DFT results

DD-PBE0 on HSE06 geometries gives the vacancy–O complex (V<sub>Al</sub>–O<sub>N</sub>) in 2H-AlN (q = +1, S = 3/2, approximate Cs symmetry) (remark: a state with opposed spins is lower; the ground state is unsure) a net spin on all the Al atoms of 0.03 electrons, a net spin on all the N atoms of 2.95 electrons and a net spin on all the O atoms of 0.01 electrons.

ωB97X-D3(BJ) predicts that gaseous SnS (name: tin monosulfide) has a Hirshfeld charge on the Sn atom of 0.37 e and a Hirshfeld charge on the S atom of -0.37 e.

r2SCAN meta-GGA predicts that the 13 non-hydroxyl O atoms (those within 4 Å of the defect) at interstitial H (charge +1; as a hydroxyl; nearest metals Zn at 2.4 Å, Ga at 2.5 Å, Ga at 2.6 Å, In at 2.8 Å and In at 3.0 Å) in low-density amorphous structure of InGaZnO<sub>4</sub> at 4.75 grams per cubic centimetre (remark: not checked against measurements; a learned potential made the glass; includes a lasting rearrangement of the glass; without the cell's charged background, about 0.2 eV higher per unit of positive charge) has a mean initial-state O 1s binding-energy shift (relative to the same atoms without the defect) of 0.28 eV.

rev-vdW-DF2 gives a bilayer of α-In2Se3 (fourfold side up) on α-In2Se3 (fourfold side down) midway between AbBcA BaCcB and AbBcA CbAaC stacking (anion sites in capitals, lowest plane first, at a biaxial strain of -2%) (remark: not checked against measurements; a layer's own planes slip at some shifts, so it may keep its form only by symmetry; sensitive to the choice of valence shells) an energy relative to AbBcA BaCcB stacking of 20.85 meV per unit cell and an interlayer spacing between the facing atomic planes of 3.119 Å.

r²SCAN+rVV10 on rescaled rev-vdW-DF2 geometries predicts that inward diffusion of N at the ferromagnetic Co(0001) surface (2.1 N atoms/nm², from its most stable site on the surface to that up to 2.15 Å deep) has an overall barrier (without zero-point energy) of 1.65 eV.

HSE06-D3(BJ)//r²SCAN+rVV10 predicts that the ligand transfer F* + AlCl2(CH3) → Cl* + AlFCl(CH3), which hands Cl to the added Al atom (originally bonded to 5 F) on α-AlF<sub>3</sub> (01-12) surface with one additional AlF<sub>3</sub> unit on it (1.92 nm^2 surface supercell) (remark: r2SCAN+rVV10 missed its lab check on barriers; a higher saddle may lie on the way; a lower path may exist; the barrier may be largely the molecule's release from another site) has an activation barrier (from the adsorbed state) of 3.00 eV, a transition-state energy (relative to the separated reactants) of 0.34 eV, a reverse barrier (from the adsorbed products) of 1.83 eV and an overall barrier (largest rise from any state to a later one, desorption included) of 3.00 eV.

DFT (PBEsol) predicts that the band of the Al-F stretch of F bonded to Al (the lower in wavenumber of 2 such; 9 modes per cell) on fluorinated α-Al2O3(1-102), with 8.2 terminal F and 8.2 bridging F per nm² (supercell cross-section 1.2 nm²) (remark: not checked against measurements) has an infrared intensity (per cell, field normal to the surface) of 0.0 km/mol.

DFT (PBEsol) predicts that Ir_5 cluster supported on a WSe<sub>2</sub> monolayer (minimum-energy configuration found, non-reacted with the surface) (remark: the same calculation in r2SCAN+rVV10 missed its lab check) has a binding energy per atom against isolated adatoms (positive if bound) of 1.75 eV, an energy to detach one atom as an isolated adatom of 3.23 eV, an energy per atom relative to the bulk metal of 3.17 eV and a binding energy per atom against free atoms (positive if bound) of 5.21 eV.

ωB97M-V//r²SCAN+rVV10 gives ClF<sub>3</sub>(ads) on bare monoclinic-phase ZrO<sub>2</sub>(-111) (coverage 0.75 per nm², reacted: split into FCl (on O and Zr) and 2 × F (on Zr), 2 Cl-F bonds opened) (remark: not checked against measurements; other products may be lower) a reactive adsorption energy from the gas (negative if exothermic) of -4.37 eV.

RPBE-D3//r²SCAN+rVV10 predicts that benzaldehyde adsorbed on amorphous Si3N4 with 4.3 NH2 and 4.3 NH per nm² (adsorbed without dissociation, 0.86/nm²) (remark: not checked against measurements; one small patch, and a learned potential made the glass; the surface is metastable, as it has a lower form; at best metastable, as a reacted form is lower in r2SCAN+rVV10) has an adsorption energy (negative if bound) of -0.79 eV.

transition-state theory with Eckart tunneling on r²SCAN-D4//ωB97X-D3(BJ) gives vapor-phase NH<sub>3</sub> addition to MoOCl<sub>3</sub> producing Mo(NH<sub>2</sub>)(OH)Cl<sub>3</sub> (remark: not checked against measurements; may be far slower at low pressure; the pair may be trapped as a complex) a log10 of the rate constant in cm³ molecule⁻¹ s⁻¹ (100 °C, high-pressure limit) of -26.1, a log10 of the rate constant in cm³ molecule⁻¹ s⁻¹ (200 °C, high-pressure limit) of -23.7, a log10 of the rate constant in cm³ molecule⁻¹ s⁻¹ (300 °C, high-pressure limit) of -22.0 and a log10 of the rate constant in cm³ molecule⁻¹ s⁻¹ (400 °C, high-pressure limit) of -20.8.

ωB97M-V//r²SCAN+rVV10 predicts that the reaction [C5H9O2]* + HfCp(NMe2)3 → NMe2* + [C5H9O2]Hf(C5H5)(NMe2)2 (HfCp(NMe2)3 = (cyclopentadienyl)tris(dimethylamido)hafnium) at a full inhibitor layer of pivalic acid (bound by tBuCOOH + OH* → C5H9O2* + H2O; 2.8 per nm²), less one molecule per cell, on OH-terminated amorphous SiO<sub>2</sub> (4.1 OH nm⁻²) (simulation cell cross-section 1.45 nm²) (remark: not checked against measurements; from a constrained structure, not a true saddle; one patch of a glass that a learned potential made; the slab has a lower form) has a transition-state energy (relative to the separated reactants) of 0.33 eV and an activation barrier (from the adsorbed state) of 1.47 eV.

HSE06 on r²SCAN+rVV10 geometries predicts that zincblende Al<sub>0.67</sub>Sc<sub>0.33</sub>N containing substitutional Mg (2.08 at.%, cation basis) and O (2.08 at.%, anion basis) (zero external stress, random alloy modelled by one Al<sub>31</sub>Sc<sub>16</sub>MgN<sub>47</sub>O SQS) (remark: this method missed its lab check) has a calculated band gap (counting any defect levels) of 4.0 eV.

binary-encounter-Bethe (BEB) theory on Hartree-Fock orbitals with an ωB97M-V threshold predicts that gaseous Bi(OH)3 (name: trihydroxobismuth) (remark: not checked against measurements) has a total electron-impact ionization cross section at 100 eV of 8.93 Å², a total electron-impact ionization cross section at 200 eV of 7.47 Å², a total electron-impact ionization cross section at 500 eV of 4.57 Å² and a total electron-impact ionization cross section at 1000 eV of 2.82 Å².

r²SCAN+rVV10//rev-vdW-DF2 predicts that CH<sub>2</sub>NH(ads) → CHNH(ads) + H(ads) on NiAl(110) with mixed Al/Ni termination (remark: not checked against measurements) has a reaction energy (each species adsorbed separately) of -0.24 eV.

PBEsol + Landauer transport predicts that O at the Σ13 (431) symmetric tilt boundary with a [-111] tilt axis in bcc molybdenum (interstitial segregant, 0.99 atoms/nm² of boundary) (remark: the same calculation in r2SCAN missed its lab check on pure metals' clean boundaries; may not be converged) has a specific resistance added to the clean boundary's of 0.015 fΩ m², a specific resistance of 0.785 fΩ m², a mean electron reflection probability of 49.1 % and a Landauer conductance per area of 0.6248 ×10¹⁵ S/m².